Calculated properties

We ran r2SCAN+rVV10 on Cl substituting for Te (site 2 of 4) in WSTe (Cm) (25% Cl) and found that its length of lattice vector a is 27.36 Å, its unit-cell edge length b is 3.267 Å, its c is 5.744 Å, its average of the 3 shortest interatomic distances from the doping site is 2.559 Å and its atomic volume change ΔΩ/Ω<sub>0</sub> is -4.502 %.
We ran r2SCAN+D3(BJ)+SOC on substitutional Nb on the Sc site (Nb<sub>Sc</sub>) in L12 ScIr<sub>3</sub> (#221) (1 in 8) and found that its mean density of states in a window of roughly ±0.4 eV centred on E<sub>F</sub> is 0.843 states/eV per atom.
When substitutional Y on the Ba site (Y<sub>Ba</sub>) in BaCrS<sub>2</sub> (#129) (1 in 8) is calculated with hybrid DFT (HSE06), the calculated largest E<sub>g</sub> near the Fermi energy is 1.130 eV, the calculated energy separation between the highest filled and lowest empty states is 0.000 eV, the net magnetic moment of the simulation cell (spin only) is 1 μB and the largest local spin magnetic moment μ<sub>spin</sub> is 3.903 μB.
When the neutral H interstitial (H<sub>i</sub>) in seligmannite (CuPbAsS<sub>3</sub>) (24-atom cell) is calculated with DFT (r2SCAN), the displacement d<sub>max</sub> of the most displaced host atom is 0.464 Å.
When the (110) face of Hf<sub>5</sub>Co<sub>4</sub>Zn (#123) (6.7 Å film) is calculated with DFT (PBEsol), the mean nearest-neighbour (NN) spacing is 2.611 Å, the z<sub>max</sub> − z<sub>min</sub> of the slab's atomic positions is 4.665 Å and the separation of the closest pair of atoms is 2.491 Å.
We ran DFT (r2SCAN) on the (001) face of Zr<sub>2</sub>Zn<sub>3</sub> (#63) (4.2 Å film) and found that its γ<sub>surf</sub> is 1.60 J m-2.
We ran GW (G₀W₀@r2SCAN) on Y<sub>2</sub>AlN<sub>3</sub> (#12) and found that its calculated electronic band gap is 1.26 eV.
We ran HSE06+D3(BJ) on substitutional Bi on the Ti site (Bi<sub>Ti</sub>) (3-fold site) in ordered TiMoS<sub>3.5</sub>Te<sub>0.5</sub> (#156) (1 in 8) and found that its mean density of states in a window of roughly ±0.4 eV centred on E<sub>F</sub> is 0.201 states/eV per atom, its spin polarisation near the Fermi level is 10.68 % and its largest local spin magnetic moment μ<sub>spin</sub> is 0.343 μB.
When the (11-20) surface of La2YSc (R3m) (7.0 Å film) is calculated with DFT (r2SCAN), the mean nearest-neighbour (NN) spacing is 3.357 Å, the z<sub>max</sub> − z<sub>min</sub> of the slab's atomic positions is 5.816 Å and the separation of the closest pair of atoms is 3.171 Å.
When Al substituting for Sn in Ni3Sn (I4/mmm) (1 in 8) is calculated with DFT (PBEsol), the substitution energy E<sub>sub</sub> is -0.75 eV.
We ran DFT (r2SCAN) on ordered Hg<sub>0.4</sub>Zn<sub>0.6</sub>Se<sub>0.8</sub>Te<sub>0.2</sub> (#8) and found that its calculated electronic band gap is 0.17 eV.
We ran DFT (r2SCAN) on substitutional Cr on the Ti site (Cr<sub>Ti</sub>) in cubic Laves phase TiCo<sub>2</sub> (1 in 8) and found that its substitution energy E<sub>sub</sub> is -1.65 eV.
When a neutral V-on-Nb antisite (next to 12 Nb, 1 Pt and 1 V) in Nb6VPt (I4/mmm) (32-atom cell, from the pure elements) is calculated with DFT (r2SCAN), the E<sub>form</sub> is 0.11 eV.
We ran evGW0@r2SCAN on CsSbCl6 (R-3) (remark: doubtful) and found that its calculated largest E<sub>g</sub> near the Fermi energy is 5.193 eV.
As measured, AgInO2 (R-3m) has a band gap of 2.0 eV. We ran PBEsol+D3(BJ)+SOC on delafossite AgInO2 (R-3m) and found that its calculated largest E<sub>g</sub> near the Fermi energy is 0.259 eV and its calculated energy separation between the highest filled and lowest empty states is 0.259 eV.
We ran HISS on a neutral Sr-site vacancy (V<sub>Sr</sub>) (4-fold site) in Sr<sub>5</sub>Pd<sub>2</sub>Ag (#69) (32-atom cell) and found that its mean density of states in a window of roughly ±0.4 eV centred on E<sub>F</sub> is 0.514 states/eV per atom.